[r2SCAN] GeO2 grown in a hydrogen ambient (10^0 bar, 1000 °C, anion share 1) with Al at a doping level of 10^15.5 cm⁻³ and given a post-growth anneal at 1000 °C (remark: hydrogen from H2 or its compound with the anion, whichever gives it the lower chemical potential; an upper limit): decimal logarithm of the compensation charge density in cm⁻³ = 12